| Compound | Case | Method | Remark | l = 0 component of the spin population in the atom's PAW augmentation sphere [electrons] | α minus β p-electron population in the atom's PAW sphere [electrons] | net spin of d character in the atom's projector augmented-wave sphere [electrons] |
|---|---|---|---|---|---|---|
| amorphous InGaZnO₄ generated with a cooling rate of 270 K/ps | Ga atom (neighbours O at 1.84, 1.85, 1.99 and 2.10 Å; nearest metal In at 2.98 Å; 2.04 Å from the defect) with the most spin in its sphere at an O vacancy (charge +1; the missing O was bonded to 2 In and 1 Ga; nearest metals Ga at 2.0 Å, In at 2.3 Å, In at 2.6 Å, Zn at 2.8 Å and In at 3.1 Å) | r2SCAN meta-GGA | a learned potential made the glass; this form is never the stable one in HSE06 | 0.047 | 0.042 | 0.005 |